Calculated properties

When HfZn3Ga3 in R-3m is calculated with SevenNet-0 (machine-learned potential), the elastic constant C44 is 23.35 GPa, the ν_VRH is 0.329, the longitudinal sound velocity vl (polycrystalline) is 3.886 km/s, the polycrystalline transverse sound velocity is 1.964 km/s and the Debye temperature (elastic) is 248.6 K.